First-principles data

Within PBEsol, Cu diffusion along the Σ5 (001) twist grain boundary in fcc Al (remark: the same calculation in r2SCAN missed its lab check) is found to have a migration barrier of the Cu interstitial or interstitialcy (along [310]) of 0.61 eV.